DFT results

Calculations on inward migration of oxygen at the Al/Ir-terminated (110) surface of IrAl (the most weakly bound atom of an adsorbed layer of 5.9 O atoms/nm² (3 per cell), with the others left on the surface, from its most stable site on the surface to that up to 2.15 Å deep) with rev-vdW-DF2 (remark: not checked against measurements; rough, as the saddle is mainly a motion of other atoms; the saddle leads to a state with another adatom moved) yield a ν_0(300 °C) of 6.1e+12 s⁻¹.